Simulation summary

Compound & Symmetry & Functional & Result \\
\hline
Hf3MoN4 & Cmmm & PET-MAD-S 1.6 (machine-learned potential) & wavenumber of the lowest-lying optical phonon at the Brillouin zone centre (negative if imaginary) -178.8 cm⁻¹ \\
cubic F3Y & #221 & AM05 & calculated band gap Eg 7.7 eV \\